Computed values

crystal  case  theory  remark  harmonic wavenumber [cm-1]
gallium nitride (GaN)  substitutional Al impurity at the Ga site neighboring H in an interstitial position, charge +1, Cs symmetry, local vibrational mode: the 2nd highest of 6  PBEsol at r2SCAN's lattice  may lie within the host's longitudinal optical band  733